Computed values

compound; space group; method; photon energy hν at the 10 per micron onset of direct absorption [eV]; coefficient of direct absorption for 589 nm light [per μm]; ideal solar cell efficiency for a 0.5 μm thick absorber with direct absorption only [%]
Cs2LiLaAt6; Fm-3m, #225; r²SCAN shifted to the HSE06 gap + SOC; 3.33; 0.00; 3.4